Ag2Ga4La3(010) surface (C2/m), film thickness 9.2 Å
functional: SOGGA
average DOS within approximately ±0.2 eV of the Fermi level: 0.843 states/eV per atom

CaO4V2 (Cmcm), point defect Cd_V, site fraction 1/12
functional: r2SCAN meta-GGA
length of lattice vector a: 3.050 angstrom
b lattice parameter: 9.810 angstrom
unit-cell parameter c: 10.03 angstrom
avg. dopant–NN distance (6 neighbors): 2.253 angstrom
relative change in mean atomic volume: 1.657 %

SnGe9Si2 (Cm), neutral Ge vacancy (site 5 of 9), 36-atom cell, from the pure elements
functional: HSE06 hybrid DFT
remark: doubtful: it includes the strain energy of another functional's geometry
formation enthalpy: 3.35 eV

C3Lu7NY (Cm)
functional: r2SCAN meta-GGA
E_form: -0.73 eV atom⁻¹

scheelite-type strontium tungstate, point defect Cu_W, site fraction 1/8
functional: HSE06 hybrid DFT
energy of substitution: 13.01 eV

MgScRh4 (F-43m), neutral H interstitial, 24-atom cell
functional: DFT (PBEsol)
maximum host-atom displacement Δr_max: 0.430 angstrom

BiCl6Li2Tl (R-3), neutral point defect v_Cl, supercell of 30 atoms
functional: DFT (PBEsol)
total magnetization of the cell: 1 μ_B
maximum local spin moment: 0.341 μ_B

BiK2S4Y (P2/m), neutral point defect Y_i, 32-site supercell, all Δμ = 0 relative to the elemental phases
functional: r2SCAN+D3(BJ)-ATM
formation enthalpy: -0.67 eV

Co8Sc3Zr (R3m)
functional: HSE06 hybrid DFT
remark: doubtful: the cells may be in different spin or electronic states, so their differences needn't come from the stated change
average DOS within approximately ±0.4 eV of the Fermi level: 0.749 states/eV per atom

Al2NiTa(110) surface (P4/mmm), film thickness 4.0 Å
functional: r2SCAN meta-GGA
remark: doubtful
vacuum work function: 4.38 eV

Cl6CsLiSn(11-20) surface (P312), film thickness 6.5 Å
functional: HSE06 hybrid DFT
theoretical band gap E_g: 4.48 eV

TiTaW4 (Cmmm), (100) surface, 8.9 Å film
functional: r2SCAN meta-GGA
mean nearest-neighbor separation: 2.666 angstrom
slab thickness between the outermost nuclei: 6.678 angstrom
minimum interatomic distance: 2.615 angstrom